compound  case  method  remark  Arrhenius activation energy Ea with the adsorbed state as initial state, T = 250 °C [eV]  log10[k(250 °C)/s⁻¹] for the adsorbed precursor state reacting  log10 of the back-reaction rate constant in s⁻¹ at 250 °C  log10 of the reactive sticking probability at 250 °C
methylated amorphous SiO2 as a model for SiOCH, with 2.8 Si–CH3 nm⁻² and 1.4 OH nm⁻²  reaction O-H* + MoF6 → O-MoF5* + HF, 1.45 nm² cell, gas at 10 Pa  transition-state theory on rev-vdW-DF2//r2SCAN+rVV10  this method missed its lab check on sticking probabilities; one patch of a glass that a learned potential made; the slab may have a lower form  0.81  3.2  3.4  -9.6